Simulation summary

HSE06 gives the (001) β-AgCuO$_{4}$P surface (outermost layer Cu, subsurface 2 O, from the bulk band edges) a valence band maximum below the vacuum level of 7.68 eV.